Calculated properties

compound  symmetry  theory  remark  result
In₂GaNpCl₆  No. 146  r²SCAN+rVV10  -  magnetisation 0.16 T
Tm₂Pd₂In  No. 127  r²SCAN  -  colour CIELAB (L*) 76; colour CIELAB (a*) 2; colour CIELAB (b*) 2; colour CIELAB (C*) 3
RhP₃O₉  No. 2  r²SCAN  -  distance to the next valence band 0.04 eV
Sr₂Au₄Ga₃Sb  No. 115  r²SCAN  -  resistivity times mean free path along worst axis 41.1 ×10⁻¹⁶ Ω m²
Ba₂RhIrN₂  No. 47  r²SCAN  -  volume 20.7 Å³/atom
YbCr₂Si₂  No. 139  r²SCAN  -  field gradient Vzz (Cr) 1.28 ×10²¹ V/m²; field gradient's asymmetry (Cr) 0.00; quadrupole coupling size (Cr) 4.66 MHz; highest NQR line (Cr) 2.33 MHz; field gradient Vzz (Si) 1.61 ×10²¹ V/m²; field gradient's asymmetry (Si) 0.06
olivine FePO₄  -  r²SCAN+U  -  mean Bader charge (Fe) 2.03 e; mean Bader charge (P) 3.89 e; mean Bader charge (O) -1.48 e
CaMg2Zn2Ga2  R-3m  r²SCAN  -  field gradient Vzz (Ca) -0.25 ×10²¹ V/m²; field gradient's asymmetry (Ca) 0.00; quadrupole coupling size (Ca) 0.244 MHz; highest NQR line (Ca) 0.052 MHz; field gradient Vzz (Mg) 0.08 ×10²¹ V/m²; field gradient's asymmetry (Mg) 0.00
ThCo₂Sn₂  No. 129  r²SCAN  metallic, and in good metals electrons carry most of the heat  bulk over shear modulus 2.67; longitudinal sound speed 3.98 km/s; transverse sound speed 1.99 km/s; mean sound speed 2.23 km/s; Debye temperature 245 K; minimum lattice thermal conductivity 0.60 W/(m K)
Nb₂PdSe₄S₂  No. 12  r²SCAN+rVV10  -  states at the Fermi level 0.18 per eV per atom
LaMgPdSi₂  No. 119  r²SCAN  -  volume 19.3 Å³/atom
Sr₂Pt₃CuSi₄  No. 115  r²SCAN  -  volume 18.1 Å³/atom